* B substituting for Si at the Σ3 (112)[1-10] symmetric tilt grain boundary in diamond-cubic Si, substituting for Si 3.4 Å from the boundary plane, charge -1, one solute atom per 1.45 nm²: r²SCAN (remark: not checked against measurements; no finite-size charge correction; its zero is rough, as the thin grains aren't like the bulk) solute segregation energy, referenced to a substitutional site in bulk Si (negative values favour segregation) -0.03 eV